Calculated properties

* Ti4NbN4 in I4/m, (100) surface, 13.3 Å film: HSE mean density of states in a window of roughly ±0.2 eV centred on E_F 0.312 states/eV per atom
* Mn2Ga2Sn(0001) in P-3m1, 9.9 Å slab: GGA-PBEsol mean density of states in a window of roughly ±0.2 eV centred on E_F 0.841 states/eV per atom, spin polarisation near the Fermi level -37.79 %, maximum atom-resolved spin moment 2.714 μ_B
* TaAlB in Cmcm: LDA mean density of states in a window of roughly ±0.2 eV centred on E_F 0.345 states/eV per atom
* Ge9C in R3m: r²SCAN mean density of states in a window of roughly ±0.2 eV centred on E_F 0.064 states/eV per atom
* TiRh3 in P63/mmc: GGA-PBEsol mean density of states in a window of roughly ±0.2 eV centred on E_F 0.855 states/eV per atom
* ScMnGe in P4/nmm, (001) surface, 20.2 Å film: HSE mean density of states in a window of roughly ±0.2 eV centred on E_F 0.325 states/eV per atom, spin polarisation near the Fermi level -63.23 %, maximum atom-resolved spin moment 3.841 μ_B
* Pt6Ni5P(001) in Immm, 17.2 Å slab: GGA-PBEsol mean density of states in a window of roughly ±0.2 eV centred on E_F 1.317 states/eV per atom, spin polarisation near the Fermi level -45.07 %, maximum atom-resolved spin moment 0.732 μ_B
* RhNiCu2(100) in I-4m2, 5.5 Å slab: GGA-PBEsol mean density of states in a window of roughly ±0.2 eV centred on E_F 1.415 states/eV per atom, spin polarisation near the Fermi level -37.62 %, maximum atom-resolved spin moment 0.597 μ_B